First-principles data

- Bi2 Nb9 S16 (Cm, No. 8), close dopant pair: HSE06+D3(BJ) average DOS within approximately ±0.4 eV of the Fermi level 0.347 states/eV per atom
- Ag6 Ba1 P2 (P4/mmm, No. 123), La dopant on a Ba site, 1 in every 4 substituted: SG4 average DOS within approximately ±0.4 eV of the Fermi level 0.327 states/eV per atom
- Au3Cu13 (Amm2), neutral B interstitial, 32-atom cell: TM average DOS within approximately ±0.4 eV of the Fermi level 0.299 states/eV per atom
- Mg1 Sr1 Zn1 (P6̄m2, No. 187), Cu dopant on a Zn site, 1 in every 12 substituted: r2SCAN average DOS within approximately ±0.4 eV of the Fermi level 0.700 states/eV per atom
- Ag1 Al4 Ti3 (P2/m, No. 10): PBEsol average DOS within approximately ±0.4 eV of the Fermi level 0.727 states/eV per atom, G_Hill 56.30 GPa, E_VRH 145.7 GPa, Poisson's ratio from the Hill-averaged bulk and shear moduli 0.294
- alpha-Ti, substitutional Ga, 5.56% Ga doping: HSE06 average DOS within approximately ±0.4 eV of the Fermi level 0.654 states/eV per atom
- Ag1 B1 F5 (P4/n, No. 85): LDA average DOS within approximately ±0.4 eV of the Fermi level 0.144 states/eV per atom
- C7 Nb2 S1 Ta8 (Cc, No. 9), two solute atoms far from each other: r2SCAN+SOC average DOS within approximately ±0.4 eV of the Fermi level 0.343 states/eV per atom
- Co1 La1 Sr1 Y2 (P2/m, No. 10), Sc dopant on a La site, 1 in every 6 substituted: r2SCAN average DOS within approximately ±0.4 eV of the Fermi level 1.084 states/eV per atom
- Cu4 Ga2 Sc1 Ti1 (P4/mmm, No. 123): r2SCAN average DOS within approximately ±0.4 eV of the Fermi level 0.503 states/eV per atom, spin polarisation of the electronic states near the Fermi level 25.72 %, maximum local spin moment 0.686 Bohr magnetons
- In3 Mg5 Sr2 (P4̄m2, No. 115), neutral Sr interstitial, supercell of 30 atoms: HSE06 average DOS within approximately ±0.4 eV of the Fermi level 0.354 states/eV per atom
- CdPd8Te6 (P1), far pair: r2SCAN average DOS within approximately ±0.4 eV of the Fermi level 0.470 states/eV per atom
- Co1 Cu2 O2 Se2 Sr2 (I4/mmm, No. 139): EV93 average DOS within approximately ±0.4 eV of the Fermi level 0.433 states/eV per atom, spin polarisation of the electronic states near the Fermi level -63.27 %, maximum local spin moment 1.977 Bohr magnetons
- C4 Nb3 Ta3 W2 (P3m1, No. 156), neutral missing Ta atom (site 2 of 3), supercell of 48 atoms: PBEsol average DOS within approximately ±0.4 eV of the Fermi level 0.441 states/eV per atom
- Fe1 Ru1 Sc1 Zr1 (F4̄3m, No. 216), Hf dopant on a Zr site, 1 in every 8 substituted: HSE06 (remark: doubtful) average DOS within approximately ±0.4 eV of the Fermi level 0.418 states/eV per atom
- In14 Ni3 Pd3 (R3m, No. 160), Co dopant on a Ni site, 1 in every 6 substituted: HSE06 average DOS within approximately ±0.4 eV of the Fermi level 0.233 states/eV per atom